Computed values

crystal; space group; system; expt.; functional; remark; result
BaTaO3; Pm-3m; -; -; HSE06; -; electronic density of states near the Fermi level (within about 0.2 eV) 0.203 states/eV per atom
Li2TaO3; Immm, orthorhombic; -; -; BLYP; -; electronic density of states near the Fermi level (within about 0.2 eV) 0.192 states/eV per atom
Cu3Au-type TiIr3; -; -; -; AM05; -; "electronic density of states near the Fermi level (within about 0.2 eV) 0.695 states/eV per atom; average Fermi velocity 4.776 10⁵ m/s"
Hf2C; P-3m1, trigonal; -; -; vdW-DF3-opt2; -; "electronic density of states near the Fermi level (within about 0.2 eV) 0.673 states/eV per atom; average Fermi velocity 3.311 10⁵ m/s"
Ag5Cu3; P2/m, monoclinic; -; -; PBEsol; -; electronic density of states near the Fermi level (within about 0.2 eV) 0.306 states/eV per atom
IrCo2PtAl4; R-3m, rhombohedral; -; -; HISS; -; "electronic density of states near the Fermi level (within about 0.2 eV) 0.210 states/eV per atom; spin polarization P close to the Fermi level -0.12 %; maximum local spin moment 1.638 Bohr magnetons"
rhombohedral LaCuO3; -; ε_[11-20] = -1%, uniaxial; -; LAK; -; electronic density of states near the Fermi level (within about 0.2 eV) 0.241 states/eV per atom
Mo3W5; Im-3m; on the lattice of Nb3W5; -; r²SCAN; -; electronic density of states near the Fermi level (within about 0.2 eV) 0.483 states/eV per atom
Y2Cr2C3; C2/m, monoclinic; -; -; AM05; -; electronic density of states near the Fermi level (within about 0.2 eV) 0.670 states/eV per atom
TiNbCo6; Fm-3m, cubic; -; -; r²SCAN; -; "electronic density of states near the Fermi level (within about 0.2 eV) 0.814 states/eV per atom; VRH shear modulus G 137.8 GPa; polycrystalline Young's modulus (Hill) 348.7 GPa; elastic stiffness c11 373.1 GPa; elastic stiffness c12 184.0 GPa; elastic stiffness c44 177.5 GPa"
Ta7Mo; P4/mmm, tetragonal; ε_biax = +2% in the (001) plane, all other strains zero; -; optPBE-vdW; -; "electronic density of states near the Fermi level (within about 0.2 eV) 1.346 states/eV per atom; avg. in-plane stress (+ = tension) 7.936 GPa"
CsCl-type cobalt monosilicide; Pm-3m, cubic; ε_[001] = -1.6%, uniaxial; -; r²SCAN; doubtful: the average over energy may be far from the value at the Fermi level itself, and can even change the other way; electronic density of states near the Fermi level (within about 0.2 eV) 0.543 states/eV per atom
WMoPd4; P4/mmm, tetragonal; -; -; SCAN; -; electronic density of states near the Fermi level (within about 0.2 eV) 0.712 states/eV per atom
CaMgPd2Si2; P-3m1; +1% uniaxial strain along [11-20], other dimensions held; -; SCAN+rVV10; -; electronic density of states near the Fermi level (within about 0.2 eV) 0.380 states/eV per atom
Tl8Al; I4/mmm, tetragonal; cell parameters taken from In8Al; -; mBEEF; -; electronic density of states near the Fermi level (within about 0.2 eV) 0.395 states/eV per atom
B19 VPt; -; -; -; LDA; -; "electronic density of states near the Fermi level (within about 0.2 eV) 0.939 states/eV per atom; average Fermi velocity 3.275 10⁵ m/s"
La2TiZnAs2O2; P-4m2; on the lattice of La2TiZnSb2O2; -; r²SCAN; -; electronic density of states near the Fermi level (within about 0.2 eV) 0.589 states/eV per atom
TiP-type HfAs; P63/mmc; +3% biaxial strain in the (0001) plane; -; LDA; -; "electronic density of states near the Fermi level (within about 0.2 eV) 0.311 states/eV per atom; strain energy per atom 18.64 meV/atom; avg. in-plane stress (+ = tension) 5.309 GPa"
IrCu2Ni; I4/mmm, tetragonal; biaxially strained by -1.6% in the (100) plane; -; PBEsol; -; "electronic density of states near the Fermi level (within about 0.2 eV) 1.524 states/eV per atom; average Fermi velocity 1.857 10⁵ m/s; spin polarization P close to the Fermi level -32.82 %; maximum local spin moment 0.367 Bohr magnetons; strain energy per atom 3.076 meV/atom; avg. in-plane stress (+ = tension) -2.754 GPa"
V5Al4; I4/mmm, tetragonal; -; -; optB88-vdW; -; electronic density of states near the Fermi level (within about 0.2 eV) 0.585 states/eV per atom
MnAl (manganese aluminum); Pm-3m, cubic; -; MnAl (τ, P4/mmm): ordered moment = 1.94 μB (for Mn); HSE06; -; "electronic density of states near the Fermi level (within about 0.2 eV) 0.297 states/eV per atom; spin polarization P close to the Fermi level -44.00 %; maximum local spin moment 3.738 Bohr magnetons"
WInOCl4; C2/m, monoclinic; -; -; rev-vdW-DF2; doubtful: the average over energy may be far from the value at the Fermi level itself, and can even change the other way; electronic density of states near the Fermi level (within about 0.2 eV) 0.794 states/eV per atom
Ag3CuSe2; R32, rhombohedral; ε_biax = -1.5% in the (11-20) plane, all other strains zero; -; vdW-DF-C09; -; "electronic density of states near the Fermi level (within about 0.2 eV) 0.051 states/eV per atom; strain energy per atom 5.144 meV/atom; avg. in-plane stress (+ = tension) -2.753 GPa"
Ni2AuBi; F-43m, cubic; -; -; LDA; -; "electronic density of states near the Fermi level (within about 0.2 eV) 0.763 states/eV per atom; average Fermi velocity 3.941 10⁵ m/s"